{"formula": "GdVO4 (gadolinium orthovanadate)", "sg": "P2/c, #13", "case": "keeping the GdTaO4 lattice", "xc": "DFT-PBEsol", "magnetic moment [μB/atom]": 1.17}
{"formula": "FeCo2Al4", "sg": "I4/mmm, #139", "xc": "optB88-vdW", "magnetic moment [μB/atom]": 0.02}
{"formula": "MnInCd", "sg": "Pmmm", "case": "on the lattice of MnInAl", "xc": "DFT-HSE06", "magnetic moment [μB/atom]": 0.00}
{"formula": "Fe2NiZnC", "sg": "P4/mmm", "xc": "DFT-HSE06", "magnetic moment [μB/atom]": 1.19}